Computed values

third intermediate in the aqueous cleavage of the Si-Si bond of SiHF2-SiH3 (a cluster model of silicon) by NH2O⁻, 3 further explicit waters, etchant at 1 mol/L, associative path; at this point: adduct
functional: B3LYP-D4/C-PCM
length of the Si–Si bond to the leaving group: 2.403 angstrom

gaseous Mo(OSi(NH2)3)Cl4
functional: ωB97X-D3(BJ)
total dipole moment: 7.65 D